According to r2SCAN ΔSCF, an O atom (of a hydroxyl; neighbours Zn at 1.90 Å (which has 4 O), Zn at 1.95 Å (4 O), Ga at 2.26 Å (5 O); H at 1.005 Å; 1.01 Å from the defect) at interstitial H (charge +1; as a hydroxyl; nearest metals Ga at 2.3 Å, Zn at 2.4 Å, Zn at 2.4 Å, Ga at 2.7 Å and Ga at 3.0 Å) in non-crystalline In–Ga–Zn oxide with [In]:[Ga]:[Zn] = 1:4:1 (remark: a learned potential made the glass; without the cell's charged background, about 0.2 eV higher per unit of positive charge) has an O 1s binding energy relative to the average for oxygen in the defect-free film of 0.72 eV. At the r2SCAN on r2SCAN+rVV10 geometries level, a Si atom (bonded to F and 3 C) of intact adsorbed SiMe3F on uncovered (110) face of molybdenum (coverage 0.89 per nm²) (remark: at best metastable, as a reacted form is lower) shows a Si Bader charge (ground state) of 2.90 e. At the RPBE//rev-vdW-DF2 level, H₂(ads) → 2 H(ads) on Ir(111) with 5.8 preadsorbed I atoms per nm² (1.03 nm² cell) (remark: an adsorbed state may be short-lived; only a state on top of the layer, and a chemisorbed one may have been missed; no saddle, as the path falls straight to the products) shows an E_max(proposed path) − E(adsorbed reactant) of 0.12 eV. At the rev-vdW-DF2 level, an ordered monolayer of the thiol C10H5F17S (R-SH → RS* + ½ H2, R = 1H,1H,2H,2H-perfluorodecyl) on clean Rh(111) single-crystal surface (2.3 molecules per nm², 1 per cell) (remark: this kind of calculation missed its lab check; such changes were mostly too negative) shows a coating-induced work function change of -0.24 eV. According to HSE06-D3(BJ)//r2SCAN+rVV10 with a ωB97M-V cluster correction, the reaction O-H* + TiCp(NMe2)3 → O-Ti(C5H5)(NMe2)2* + HNMe2 (first ligand exchange) on OH-terminated α-cristobalite SiO₂(101) with 4.9 OH nm⁻² as single silanols (1.63 nm² cell) (remark: r2SCAN+rVV10 missed its lab check on barriers; a barrierless path may exist; a higher saddle may lie on the way; includes a rearrangement after desorption; the saddle covers only a later part of the step) has an overall energy barrier including desorption (largest rise from any state to a subsequent one) of 0.25 eV. At the G0W0@ωB97X-D3(BJ)//ωB97X-D3(BJ) level, gaseous GeCl3Br (name: bromotrichlorogermane) shows a BE of occupied level 1 (levels counted from the highest, degeneracies grouped) of 11.6 eV, a BE of occupied level 2 (levels counted from the highest, degeneracies grouped) of 12.3 eV, a BE of occupied level 3 (levels counted from the highest, degeneracies grouped) of 12.5 eV, a BE of occupied level 4 (levels counted from the highest, degeneracies grouped) of 13.0 eV, a BE of occupied level 5 (levels counted from the highest, degeneracies grouped) of 14.5 eV and a BE of occupied level 6 (levels counted from the highest, degeneracies grouped) of 14.8 eV. According to optB88-vdW//rev-vdW-DF2, SiHCl₃(ad) → SiHCl₂(ad) + Cl(ad) on RuSi(110) (CsCl prototype, Ru/Si-terminated) with TMM precoverage 2.1 nm⁻² (0.97 nm² cell, tmm: trimethylenemethane) (remark: the same calculation in rev-vdW-DF2 missed its lab check on clean surfaces' barriers) has an Ea of the reverse step, with the products adsorbed apart as the reference of 1.86 eV and a transition-state level on the energy profile, with the gas-phase reactant as zero of 0.09 eV. According to binary-encounter-Bethe (BEB) theory on Hartree-Fock orbitals with an ωB97M-V threshold, gaseous InMe(SiH3) (name: methyl(silyl)indium) (remark: this method missed its lab check) has a total electron ionization (EI) cross-section maximum of 12.1 Å². At the ωB97M-V/SMD//B3LYP-D4 level, Si-H bond oxidation of SiH₃-H by H₂O₂/HF in water (3 further explicit waters, etchant at 1 mol/L, its parts already together, one-step oxidation) (remark: this method missed its lab check) shows a ΔG(separated reactants → reactant complex) at 25 °C of 24.7 kJ/mol, a ΔG‡ vs separated reactants (Si–O and H–O formation, Si–H and O–O cleavage, transfer of 4 H, 25 °C) of 139.8 kJ/mol and a G(product complex) − G(separated reactants) at 25 °C of -402.7 kJ/mol. At the r2SCAN level, a Zn atom (neighbours O at 1.91, 2.00 and 2.12 Å; H at 1.58 Å; nearest metal Zn at 2.92 Å; 1.58 Å from the defect) at an O vacancy with one H 2.2 Å away (charge -1; as H on metal; the missing O was bonded to 1 Ga and 3 Zn; the metals nearest to the vacant site are Zn at 1.5 Å, Zn at 1.9 Å, Zn at 2.1 Å, Ga at 2.3 Å and Ga at 3.4 Å) in amorphous gallium zinc oxide with an atomic Ga:Zn ratio of 1:1 (remark: not checked against measurements; a learned potential made the glass; the structure isn't a minimum in HSE06; metals trap two of the electrons; without the cell's charged background, about 0.2 eV higher per unit of positive charge; with the core hole its sign may differ) shows an initial-state Zn 1s core-level shift (CLS) from the mean Zn binding energy in the defect-free film of 0.19 eV and a ΔEB(Zn 1s, initial state) with respect to the same site in the defect-free cell of -0.15 eV. At the ωB97M-V/SMD//B3LYP-D4 level, the transition state in the aqueous oxidation of the Ge-Ge bond of Ge(GeH3)(SiH3)(OH)-GeH3 (a cluster model of SiGe) by peracetic acid (3 further explicit waters, etchant at 1 mol/L, one-step oxidation; at this point: 2 Ge-O bonds form, Ge-Ge breaks, O-O breaks and H transfer) shows a Ge-Ge WBO (bond to leaving group) of 0.75, an IAO net charge q(Ge) of the central atom of 0.49 e, a q_IAO(leaving Ge) of 0.32 e and a forming-bond Ge–O Wiberg index of 0.36. At the r2SCAN+rVV10 with HSE06 band edges level, Pd_{Mg} in MgZnSe₂ in P4̄m2 (an ordered alloy, in the growth that favours it most, with chemical potentials relative to the elements of -0.26 eV for Pd and -2.44 eV for Mg) (remark: not checked against measurements) shows an E_form at the VBM (q = +2) of 0.96 eV, an E_form at the VBM (q = +1) of 0.84 eV, an E_form at the VBM (q = 0) of 1.64 eV, an E_form at the VBM (q = -1) of 3.37 eV, an E_form at the VBM (q = -2) of 6.24 eV and a defect formation energy at mid-gap of 1.64 eV.